| formula | symmetry | functional | volume per atom [A^3/atom] |
|---|---|---|---|
| orthorhombic Ca3Zn4Si4 | Immm | DFT-r2SCAN | 20 |
| CaLaFeTaO6 | Pc | r2SCAN+U | 13 |
| monoclinic Tl2HfI4Br2 | C2/m | r2SCAN+rVV10 | 36 |
| trigonal LaMgPd2Zn2 | P-3m1 | DFT-r2SCAN | 19 |
| tetragonal La2NiIn8 | P4/mmm | DFT-r2SCAN | 25 |
| triclinic InSnS2 | P-1 | r2SCAN+rVV10 | 25 |
| monoclinic K2U2HfSe6 | C2/m | r2SCAN+rVV10 | 31 |
| Cs4K2BiAs | P-6m2 | r2SCAN+rVV10 | 47 |
| tetragonal Mg4ZnGa | P4/mmm | DFT-r2SCAN | 20 |
| KNaTl2Cl8 | I-4 | r2SCAN+rVV10 | 28 |
| cubic Hf6AuSn | Pm-3 | DFT-r2SCAN | 21 |
| triclinic Ba11W4O23 | P1 | DFT-r2SCAN | 17 |